When Al2Ga2InYP6 (Cm, monoclinic) is calculated with HSE06@PBE, the calculated bandgap energy is 2.0 eV.
When MoTa2Si6 (I4/mmm, tetragonal) is calculated with DFT (PBEsol), the calculated bandgap energy is 0.0 eV.